First-principles data

Task: estimate the SevenNet-l3i5 (machine-learned potential) result for Y2Pt3Pd3 (Pmmm).
Answer: Hill-averaged shear modulus G_H 51.66 GPa, VRH Young's modulus 138.7 GPa, Poisson's ratio (Voigt–Reuss–Hill average) 0.342, polycrystalline longitudinal sound velocity 4.114 km s⁻¹, v_t (polycrystal) 2.015 km s⁻¹ and Debye temperature from elastic constants 258.7 K

Task: estimate the PET-OMat-S (machine-learned potential) result for CaAgGe (P63/mmc).
Answer: Hill-averaged shear modulus G_H 28.39 GPa, VRH Young's modulus 71.38 GPa, elastic tensor component C11 122.0 GPa, elastic tensor component C12 34.48 GPa, elastic tensor component C13 35.45 GPa and elastic tensor component C33 44.04 GPa